Simulation summary

HSE06 ΔSCF on r2SCAN+rVV10 geometries predicts that a surface Si atom (bonded to 3 N, and to O of the adsorbate; 0.3 Å below the adsorbate-free surface's top heavy atom; Si-N 1.70 to 1.76 Å, Si-adsorbate O 1.65 Å) beside intact adsorbed Si(OEt)4 on beta-Si3N4 (0001) (clean surface) (coverage 0.67 per nm²) (remark: its lab check passed, but had no case like this; the surface is metastable, as it has a lower form; partly dissociated, with a bond stretched by over 18%) has a Si 2p3/2 binding energy (referenced to the vacuum level of the adsorbate-free surface, calibrated to one measured line) of 107.81 eV and a Si 2p3/2 core-level shift with respect to the substrate line of 1.00 eV.

PBEsol ΔSCF on r2SCAN+rVV10 geometries predicts that a surface Si atom (bonded to 2 Si and 4 Ti, and to B of the adsorbate; level with the adsorbate-free surface's top heavy atom) beside intact adsorbed BH3 on pristine C54 TiSi2(001) (coverage 0.64 per nm²) (remark: its lab check passed, but had no case like this; the thin slab distorts; the surface is metastable, as it has a lower form; a bond of the surface opens) has a Si 2p3/2 binding energy (referenced to the Fermi level, calibrated to one measured line) of 99.20 eV and a Si 2p3/2 core-level shift with respect to the substrate line of 0.04 eV.

HSE06 ΔSCF on r2SCAN+rVV10 geometries predicts that a surface Si atom (bonded to 3 Si, and to F of the adsorbate; 2.8 Å below the adsorbate-free surface's top heavy atom) beside reacted ClF3 (split into Cl (on Si) and 3 × F (on Si)) on Si(100)-(2×1) with the dangling bond of every dimer atom saturated by one F (coverage 0.85 per nm²) (remark: other products may be lower) has a Si 2p3/2 binding energy (referenced to the vacuum level of the adsorbate-free surface, calibrated to one measured line) of 106.77 eV and a Si 2p3/2 core-level shift with respect to the substrate line of 1.05 eV.

PBEsol ΔSCF on r2SCAN+rVV10 geometries gives a surface Si atom (bonded to 2 Si and Ge, and to O of the adsorbate; 2.8 Å below the adsorbate-free surface's top heavy atom) beside reacted RuO4 (split into O2Ru (on Ge and Si), O (on Si) and O (on Ge and Si)) on Si0.5Ge0.5(100), with OH on each dimer's Si and H on its Ge, on alternate sides of the row (coverage 0.82 per nm²) (remark: its lab check passed, but had no case like this; one random arrangement of the alloy; other products may be lower) a Si 2p3/2 binding energy (referenced to the vacuum level of the adsorbate-free surface, calibrated to one measured line) of 104.74 eV and a Si 2p3/2 core-level shift with respect to the substrate line of 0.97 eV.

HSE06 ΔSCF on r2SCAN+rVV10 geometries predicts that a Si atom (in C6H16NSi; bonded to 2 H and N, and to 2 O of the surface) of the adsorbed product of the step SiH3* → SiH2* + H* (earlier: SiH3(NiPr2) dissociates at its bond to NiPr2) on bare α-Al2O3 (0001) substrate (coverage 0.73 per nm²) (remark: its lab check passed, but had no case like this; the product may have lower forms) has a Si 2p3/2 binding energy (referenced to the vacuum level of the adsorbate-free surface, calibrated to one measured line) of 106.29 eV.